DFT results

| Compound | Space group | System | Theory | Remark | Result |
|---|---|---|---|---|---|
| LuZr intermetallic | Cm | -2.4% strain along [010], no Poisson relaxation | DFT-PBEsol | - | average DOS within approximately ±0.2 eV of the Fermi level 1.216 states/eV per atom; energy relative to the unstrained structure 6.016 meV atom⁻¹; uniaxial stress (tension positive) -3.228 GPa |
| tantalum tungsten chromium phosphide TaWCr2P4 | Amm2 | under 9 GPa pressure | DFT-r2SCAN | - | average DOS within approximately ±0.2 eV of the Fermi level 0.368 states/eV per atom |
| calcium cadmium germanide Ca2CdGe | Fmmm | - | LAK | - | average DOS within approximately ±0.2 eV of the Fermi level 0.299 states/eV per atom |
| Co3NiSi4 | R3 | - | DFT (LDA) | - | average DOS within approximately ±0.2 eV of the Fermi level 0.386 states/eV per atom |
| yttrium lithium silicide YLiSi | P-62m | -3.6% biaxial strain in (0001), no Poisson relaxation | DFT-PBEsol | doubtful | average DOS within approximately ±0.2 eV of the Fermi level 0.110 states/eV per atom |
| NbWSi4 | Amm2 | - | DFT-PBE | - | average DOS within approximately ±0.2 eV of the Fermi level 0.570 states/eV per atom |
| hafnium tantalum nitride HfTaN2 | P-6m2 | - | DFT-PBEsol | - | average DOS within approximately ±0.2 eV of the Fermi level 0.455 states/eV per atom; mean Fermi speed 3.631 10⁵ m/s |
| SrTi2ZrO6 | P4/mmm | - | DFT-r2SCAN | - | average DOS within approximately ±0.2 eV of the Fermi level 0.491 states/eV per atom |
| TaSiC2 | P63mc | [1-100] axis strained uniaxially by +3% | TPSS | - | average DOS within approximately ±0.2 eV of the Fermi level 0.347 states/eV per atom |
| niobium molybdenum selenide NbMoSe4 | - | two-dimensional crystal | DFT-PBEsol | - | average DOS within approximately ±0.2 eV of the Fermi level 0.681 states/eV per atom |
| titanium nickel silicide Ti2NiSi6 | Immm | - | DFT-PBE | - | average DOS within approximately ±0.2 eV of the Fermi level 0.587 states/eV per atom |
| PtAgCu3 | R3m | - | r2SCAN+rVV10 | - | average DOS within approximately ±0.2 eV of the Fermi level 0.317 states/eV per atom |
| In3GaSb4 | P3m1 | - | DFT-PBEsol | doubtful | average DOS within approximately ±0.2 eV of the Fermi level 0.029 states/eV per atom |
| tantalum titanium carbide Ta3TiC4 | C2/m | - | LAK | - | average DOS within approximately ±0.2 eV of the Fermi level 0.281 states/eV per atom |
| TaRu2Ag intermetallic | Fm-3m | - | r2SCAN+SOC | - | average DOS within approximately ±0.2 eV of the Fermi level 1.305 states/eV per atom; mean Fermi speed 2.928 10⁵ m/s |
| zirconium carbide Zr3C2 | P63/mmc | under 4 GPa pressure | DFT-PBEsol | - | average DOS within approximately ±0.2 eV of the Fermi level 0.214 states/eV per atom |